Simulation summary

antipolar Pbca phase of HfO2 with La substituted on 6.25% of the cation sites and 1.56% of the O sites vacant for charge compensation, lattice-matched to the polar phase's (001) plane under 0% biaxial strain, own minimum-energy orientation, cation disorder from a single Hf30La2O63 SQS by r2SCAN+rVV10 → average Bader charge of La 2.14 e, average Bader charge of Hf 2.73 e, average Bader charge of O -1.37 e
antipolar orthorhombic (Pbca) HfO2 with La on 12.5% of the cation sites and compensating vacancies on 3.12% of the O sites, with the dopants clustered on neighbouring sites, Hf28La4O62 periodic cell, no epitaxial constraint, relaxed lattice by r2SCAN+rVV10 → average Bader charge of La 2.14 e, average Bader charge of Hf 2.72 e, average Bader charge of O -1.36 e